DFT results

α-cristobalite SiO2(101) with 4.9 Si-CH3 per nm², Ru atom (in O4Ru; bonded to 4 O) of reacted RuO4 (turned into CH3O4Ru (with CH3 from the slab, on Si)), coverage 0.61 per nm²
functional: r2SCAN ΔSCF on r2SCAN+rVV10 geometries
remark: not checked against measurements; other products may be lower; less sure for a transition metal in a compound
Ru 3d5/2 CLS in the initial-state approximation, relative to Ru bonded to 4 O in an isolated RuO₄ molecule: -3.04 eV

Si0.5Ge0.5(100)-(2×1), with one Cl on each dimer atom, Ru atom (in O3Ru; bonded to 3 O, and to Ge of the surface) of reacted RuO4 (split into O2Ru (on Ge and Si), O (on Ge and Si) and O (on Si)), coverage 0.82 per nm²
functional: r2SCAN ΔSCF on r2SCAN+rVV10 geometries
remark: not checked against measurements; one random arrangement of the alloy; other products may be lower; less sure for a transition metal in a compound
Ru 3d5/2 CLS in the initial-state approximation, relative to Ru bonded to 4 O in an isolated RuO₄ molecule: -5.25 eV